Calculations on cubic tin monophosphide with GGA-PBEsol (remark: without LO-TO splitting) yield a highest phonon wavenumber at q = 0 (without LO–TO splitting) of 136 cm-1.